Computed values

Calculations on a C atom (in a molecule with no bond to the surface; bonded to 2 H and 2 C; one of 2 alike) of intact adsorbed (benzene)(1,3-cyclohexadiene)ruthenium on amorphous SiO2 with 4.1 OH per nm² (coverage 0.69 per nm²) with r²SCAN ΔSCF on r²SCAN+rVV10 geometries (remark: not checked against measurements; one small patch, and a learned potential made the glass; the surface is metastable, as it has a lower form) yield a core-level C 1s binding-energy shift (relative to C bonded to 2 H and 2 C in gaseous Ru(C6H6)(chd)) of 0.01 eV, an initial-state part of the C 1s shift (relative to C bonded to 2 H and 2 C in gaseous Ru(C6H6)(chd)) of 0.58 eV and a final-state (screening) part of the C 1s shift (relative to C bonded to 2 H and 2 C in gaseous Ru(C6H6)(chd)) of -0.57 eV.